With r2SCAN+rVV10, we obtain for Bi6PdBa2 [P-3m1, #164] a calculated band gap with spin-orbit coupling of 0.00 eV.